Computed values

| formula | space group | system | theory | out-of-plane strain normal to (0001) [%] |
|---|---|---|---|---|
| MoSeTe | P-3m1 | -1.2% equibiaxial strain in (0001) | rev-vdW-DF2 | 0.589 |
| HfVN2 | P-6m2 | +2.4% equibiaxial strain in (0001) | DFT-PBEsol | -1.281 |
| In4AlP5 | R3m | -1% biaxial strain in the (0001) plane | DFT-PBE | 0.561 |
| Sn2Ge2SSe3 | R-3m | +2.4% equibiaxial strain in (0001) | DFT-PBEsol | -2.330 |